Simulation summary

When the (110) face of Pd (palladium) [Fm-3m, no. 225] (12.5 Å thick layer) is calculated with AM05 (remark: doubtful: the result may have an error that comes from the set-up or the analysis), the electronic DOS in a window of about ±0.2 eV centered on the Fermi energy is 2.587 states/eV per atom. When Rh2YSi2(100) surface [I4/mmm, no. 139] (8.0 Å thick layer) is calculated with PET-OMat-S (machine-learned potential), the surface energy per unit area is 1.8 J/m^2.